Computed values

Formula	Symmetry	System	Method	min. optical phonon freq. at Γ (imag. as negative) [1/cm]
TiIrO₄	#65	uniaxial strain ε = +1% along [001]	DFT-PBEsol	-105.1
HfTe2	-	sheet, +3% biaxial strain in its plane	PW91	76.61
ScNbO₄	#115	-	PET-OMAD-S (machine-learned potential)	-130.7
β-MgPd₃	-	-	DFT-PBEsol	140.7